1. Ta2CrCu (P4/mmm): OFR2 D(E) averaged from about 0.2 eV below to about 0.2 eV above EF 0.902 states/eV per atom, mean magnitude of the group velocity on the Fermi surface 2.919 10⁵ m/s
2. tetragonal Pt4S (P-42_1c): LDA+SOC D(E) averaged from about 0.2 eV below to about 0.2 eV above EF 0.512 states/eV per atom
3. B2 PdTi (Pm-3m): SCAN D(E) averaged from about 0.2 eV below to about 0.2 eV above EF 1.359 states/eV per atom, mean magnitude of the group velocity on the Fermi surface 3.823 10⁵ m/s
4. orthorhombic BiLu5S4 (Immm): hybrid DFT (HSE06) D(E) averaged from about 0.2 eV below to about 0.2 eV above EF 0.358 states/eV per atom
5. cubic AgPt7 (Fm-3m): r2SCAN+rVV10 D(E) averaged from about 0.2 eV below to about 0.2 eV above EF 1.267 states/eV per atom
6. monoclinic In6CuNi2Pd (Pm): DFT (PBEsol) D(E) averaged from about 0.2 eV below to about 0.2 eV above EF 0.258 states/eV per atom
7. hexagonal Sn2CoLa6 (P-62m), (0001) plane strained biaxially by +1.5%: v2-sregTM D(E) averaged from about 0.2 eV below to about 0.2 eV above EF 1.387 states/eV per atom
8. Ta4IrZn3 (Pmmm): hybrid DFT (HSE06) D(E) averaged from about 0.2 eV below to about 0.2 eV above EF 0.361 states/eV per atom, shear modulus (VRH average) 79.35 GPa, polycrystalline Young's modulus (Hill) 209.1 GPa, νH 0.318, longitudinal sound velocity vl (polycrystalline) 4.520 km s⁻¹, transverse sound velocity vt of the polycrystalline aggregate 2.337 km s⁻¹
9. cubic PtHf3 (Pm-3n): SCAN D(E) averaged from about 0.2 eV below to about 0.2 eV above EF 1.078 states/eV per atom
10. orthorhombic Al4CuIrBa2 (Amm2): DFT (PBEsol) D(E) averaged from about 0.2 eV below to about 0.2 eV above EF 0.570 states/eV per atom
11. HfPd2 (I4/mmm): DFT (PBEsol) D(E) averaged from about 0.2 eV below to about 0.2 eV above EF 0.603 states/eV per atom, mean magnitude of the group velocity on the Fermi surface 4.387 10⁵ m/s
12. cubic InIr7 (Fm-3m): hybrid DFT (HSE06) (remark: doubtful) D(E) averaged from about 0.2 eV below to about 0.2 eV above EF 0.423 states/eV per atom
13. orthorhombic Ni5IrTaTi (Pmm2), (010) plane strained biaxially by -0.5%: hybrid DFT (HSE06) (remark: doubtful) D(E) averaged from about 0.2 eV below to about 0.2 eV above EF 0.223 states/eV per atom
14. tetragonal Sc5As4S (I4/mmm): HLE17 D(E) averaged from about 0.2 eV below to about 0.2 eV above EF 0.275 states/eV per atom
15. tetragonal PbSiAs2 (I-42d): DFT-LDA D(E) averaged from about 0.2 eV below to about 0.2 eV above EF 0.036 states/eV per atom
16. L12 Mn3Ge (Pm-3m): DFT (r2SCAN) D(E) averaged from about 0.2 eV below to about 0.2 eV above EF 0.616 states/eV per atom, mean magnitude of the group velocity on the Fermi surface 2.924 10⁵ m/s, near-EF spin polarization -42.13 %, shear modulus (VRH average) 79.24 GPa, polycrystalline Young's modulus (Hill) 194.2 GPa, C11 188.3 GPa